{"formula": "Mg2AuAl3", "sg": "P63/mmc", "xc": "r2SCAN", "states at the Fermi level [per eV per atom]": 0.25}
{"formula": "Ti6WZn5", "sg": "Cmmm", "xc": "r2SCAN", "states at the Fermi level [per eV per atom]": 0.72}
{"formula": "Ni2GaSi", "sg": "P4/mmm", "xc": "r2SCAN", "states at the Fermi level [per eV per atom]": 0.24}
{"formula": "VMo3Rh6", "sg": "P21/m", "xc": "r2SCAN", "states at the Fermi level [per eV per atom]": 0.68}
{"formula": "ZrNi4In", "sg": "F-43m", "xc": "r2SCAN", "states at the Fermi level [per eV per atom]": 0.79}
{"formula": "HfPd8Sb2", "sg": "Immm", "xc": "r2SCAN", "states at the Fermi level [per eV per atom]": 0.34}
{"formula": "Y2NbPt9", "sg": "P4/mmm", "xc": "r2SCAN", "states at the Fermi level [per eV per atom]": 0.31}
{"formula": "Zr2Cr3Mn", "sg": "C2/m", "xc": "r2SCAN", "states at the Fermi level [per eV per atom]": 0.68}
{"formula": "Y4Rh", "sg": "Pm", "xc": "r2SCAN", "states at the Fermi level [per eV per atom]": 0.95}
{"formula": "Ca4Rh", "sg": "Pm-3m", "xc": "r2SCAN", "states at the Fermi level [per eV per atom]": 0.74}
{"formula": "La2YIn3", "sg": "P4/mmm", "xc": "r2SCAN", "states at the Fermi level [per eV per atom]": 0.47}
{"formula": "SrZnSi", "sg": "C2/m", "xc": "r2SCAN", "states at the Fermi level [per eV per atom]": 0.14}